{"compound": "tetragonal Ga2Se5", "space_group": "I4/m", "system": "gap: own, wavelength: 800, thickness: 500", "method": "r2SCAN with independent particles and r2SCANh's gap, at 800 nm", "refractive index n at 800 nm (below the direct band gap)": 3.27, "Δn at 800 nm (for hν < direct Eg)": 0.830}